Calculated properties

formula & symmetry & theory & remark & net magnetization [μ_B/atom] \\
\hline
Mn$_2$Fe$_3$Co & P4mm & DFT (r2SCAN) & - & 0.00 \\
La$_2$GeICl & R3m & r²SCAN+D4 & - & 0.00 \\
K4Ca2Co9Ni4Sb & I4/mcm & DFT (r2SCAN) & the magnetic order is undecided & 0.91 \\
SrCeGa$_4$ & P6/mmm & DFT (r2SCAN) & the magnetic order is undecided & 0.00 \\
NaW$_2$O$_6$ & Fm$\bar{3}$m & DFT (r2SCAN) & - & 0.00 \\
Li3Fe2PdF12 & Cmm2 & r²SCAN+U & the magnetic order is undecided & 0.06 \\
rhombohedral BaTiO$_3$ & - & r²SCANh & - & 0.00 \\
UCr$_2$Si$_2$C & P4/mmm & DFT (r2SCAN) & - & 0.00 \\